PBEsol predicts that RuCoNiAl₆ [#164] ((0001) in-plane biaxial strain of -1%) has an a-axis lattice constant of 3.980 Å, a lattice parameter c of 19.94 Å, a theoretical density of 4.620 g/cm³, a nearest-neighbor distance averaged over all atoms of 2.440 Å, a shortest bond length from Ru to its first coordination sphere of 2.471 Å and a d_max from Ru to its first coordination shell of 2.561 Å.